Within r2SCAN+rVV10, the reaction Ru(tmm)(CO)3 → Ru(tmm)(CO)2* + CO* (Ru(tmm)(CO)3 = tricarbonyl(trimethylenemethane)ruthenium) at a full inhibitor layer of pentanenitrile (bound by BuCN → C5H8N* + ½ H2; 2.8 per nm²) on bare TiN(100) (1.78 nm² cell) (remark: not checked against measurements; from a constrained structure, not a true saddle) is found to have a transition-state energy relative to the separated reactants of 0.48 eV and a ΔE‡ shift of the TS level by the inhibitor (inhibited − uninhibited, best site on each) of 1.25 eV.
Within transition-state theory on rev-vdW-DF2//r2SCAN+rVV10, the reaction Ru(EtCp)2 → C14H17Ru* + H* (by C-H scission; Ru(EtCp)2 = bis(ethylcyclopentadienyl)ruthenium) at a full inhibitor layer of octylphosphonic acid (bound by OctPO3H2 → PC8H18O3* + ½ H2; 5.7 per nm²), less one molecule per cell, on bare Ru(0001) (1.57 nm² cell, gas at 10 Pa) (remark: not checked against measurements; from a constrained structure, not a true saddle; the final products' energy is unknown; the reference layer relaxed to a lower form; with estimated vibrations) is found to have a log10 of the site-normalised net rate (s⁻¹) at 150 °C, parallel reactions not considered of -37.6, a log10 of the site-normalised net rate (s⁻¹) at 250 °C, parallel reactions not considered of -30.7 and a log10 of the site-normalised net rate (s⁻¹) at 350 °C, parallel reactions not considered of -26.0.
Within transition-state theory on ωB97M-V//r2SCAN+rVV10, the reaction [C8H17O3P]H* + MoO2Cl2 → [C8H17O3P]MoO2Cl* + HCl at a full inhibitor layer of octylphosphonic acid (bound by OctPO3H2 + OH* → PC8H18O3* + H2O; 4.1 per nm²) on a-SiO2 slab with 4.1 surface OH per nm² (1.45 nm² cell, gas at 10 Pa) (remark: not checked against measurements; a chelated product may be lower; one patch of a glass that a learned potential made; the separated products may be too high; the slab has a lower form; with estimated vibrations) is found to have an Arrhenius activation energy for product desorption into the gas phase at 400 °C of 0.65 eV and a common logarithm of k_des in s⁻¹ for the volatile product at 400 °C of 11.1.
The reaction C5H9O2* → C4H9* + CO2 at a full inhibitor layer of pivalic acid (bound by tBuCOOH → C5H9O2* + ½ H2; 3.4 per nm²) on bare Cu(111) slab (1.48 nm² cell) was studied in transition-state theory on rev-vdW-DF2//r2SCAN+rVV10 (remark: r2SCAN+rVV10 missed its lab check on layers' densities and losses; faster ways of decomposing weren't searched; with estimated vibrations), where its log10 of the site-normalised net rate (s⁻¹) at 150 °C, parallel reactions not considered equals -19.4, its log10 of the site-normalised net rate (s⁻¹) at 250 °C, parallel reactions not considered equals -13.2, its log10 of the site-normalised net rate (s⁻¹) at 350 °C, parallel reactions not considered equals -8.9 and its log10 of the site-normalised net rate (s⁻¹) at 450 °C, parallel reactions not considered equals -5.9.
Within transition-state theory on r2SCAN+rVV10, the reaction [C6H6N]* + Hf(NO3)4 → NO3* + [C6H6N]Hf(NO3)3 at a full inhibitor layer of aniline (bound by aniline + OH* → C6H6N* + H2O; 4.2 per nm²) on a-HfO2 slab with 6.7 surface OH per nm² (1.19 nm² cell, gas at 10 Pa) (remark: not checked against measurements; one patch of a glass that a learned potential made; with estimated vibrations) is found to have an Arrhenius activation energy for product desorption into the gas phase at 250 °C of 1.62 eV, a log10(A_des / s⁻¹) for the gaseous product at 250 °C of 21.3 and a common logarithm of k_des in s⁻¹ for the volatile product at 250 °C of 5.7.
Within transition-state theory on optB88-vdW//r2SCAN+rVV10, the reaction Hf(MeCp)2Me2 → C14H19Hf* + H* (by C-H scission; Hf(MeCp)2Me2 = dimethylbis(methylcyclopentadienyl)hafnium) at a full inhibitor layer of acetic acid (bound by AcOH → C2H3O2* + ½ H2; 7.4 per nm²) on bare W(110) slab (1.48 nm² cell, gas at 10 Pa) (remark: not checked against measurements; from a constrained structure, not a true saddle; its electronic state is in doubt; the inhibitors move aside, over an unknown barrier; with estimated vibrations) is found to have an Arrhenius activation energy Ea with the adsorbed state as initial state, T = 250 °C of 4.67 eV and a log10 of the first-order rate constant for reaction of the adsorbed species, in s⁻¹, at 250 °C of -33.7.